DFT results

With PET-MAD-S 1.6 (machine-learned potential), we obtain for HfPd2Si in P63/mmc (remark: without LO-TO splitting) a maximum zone-center phonon frequency (no LO-TO splitting) of 325 cm-1.
Calculations on Li2ScBO4 in I-4 with SevenNet-0 (machine-learned potential) yield a wavenumber of the lowest-lying optical phonon at the Brillouin zone centre (negative if imaginary) of 172.7 cm-1.
With PBEsol, we obtain for MgHg2Se3 in P63mc an E_form of -0.5 eV per atom.
Calculations on Ba2NiTeO6 in Fm-3m with SevenNet-l3i5 (machine-learned potential) (remark: not the ground state) yield a wavenumber of the lowest-lying optical phonon at the Brillouin zone centre (negative if imaginary) of 106.2 cm-1.
With optPBE-vdW, we obtain for Mo4InGeC2 in P-6m2 a volume per atom of 14 Å³ per atom.
With r²SCANh, we obtain for Cd2P2O7 in C2/m a theoretical band gap of 4.7 eV.
Calculations on Pb4AsI5 in C2/m with rev-vdW-DF2 yield a m_e* of 0.18 m0.
Calculations on VFeSb in P63/mmc (uniaxial strain ∥ [1-100]: +1.5%) with WC yield a mean density of states in a window of roughly ±0.2 eV centred on E_F of 1.420 states/eV per atom.
With PET-OMat-S+D3(BJ) (machine-learned potential), we obtain for CsSiSe3 in P-1 (remark: without LO-TO splitting) a maximum zone-center phonon frequency (no LO-TO splitting) of 458 cm-1.
Calculations on YPd2Al3 in P6/mmm with HISS (remark: without LO-TO splitting) yield a maximum zone-center phonon frequency (no LO-TO splitting) of 446 cm-1.
With MS-PBEl, we obtain for Sc2SnAs in R-3m a mean density of states in a window of roughly ±0.2 eV centred on E_F of 0.343 states/eV per atom and an average band velocity magnitude at E_F of 5.389 10⁵ m/s.
Calculations on Ga6P2AsSb3 in P3m1 (+2.4% uniaxial strain along [0001]) with PBEsol yield a wavenumber of the lowest-lying optical phonon at the Brillouin zone centre (negative if imaginary) of 32.60 cm-1.
With r2SCAN, we obtain for Pb2HgSnS4 in Pmm2 a volume per atom of 25 Å³ per atom.
With PBEsol, we obtain for Y3O4I in P4/mmm a compression modulus of 68 GPa.
Calculations on Mg3NbIr4 in P4/mmm with PBEsol yield an E_form of -0.4 eV per atom.
With BEEF-vdW, we obtain for AlLaPtAu in R3m an E_form of -0.9 eV per atom.